Simulation summary

Crystal & System & Theory & Remark & Integrated IR absorption intensity per cell, polarised along the surface normal [km/mol] \\
\hline
bare Si(001)-2×1 & band of the scissor of SiH2 bonded to C and Si (one mode per cell) at the reacting site after the step SiH3CH3(g) → SiH2CH3* + H* (at the two atoms of one dimer (bare Si and bare Si)), cell covering 2.4 square nanometres & DFT (PBEsol) & not checked against measurements; the product may have lower forms & 0.0 \\
amorphous SiO2 with 4.1 OH/nm² & band of the C-H stretch of CH bonded to two C (5 modes per cell) at the reacting site after the step O-H* + SiPh(OMe)3 → O-SiPh(OMe)2* + MeOH, cell covering 1.5 square nanometres & r2SCAN+rVV10 & not checked against measurements; one small patch, and a learned potential made the glass; the product may have lower forms & 2.2 \\